Simulation summary

DFT-LDA run on scheelite strontium tungsten oxide finished: static dielectric constant ε0 = 10 [lab value: static permittivity = 8.1 (scheelite, ceramic, microwave frequency)]
revPBE+D3 run on chalcostibite copper antimony disulphide finished: static dielectric constant ε0 = 30 [lab value: static permittivity = 100 (295 K, at 10 GHz, along chain axis)]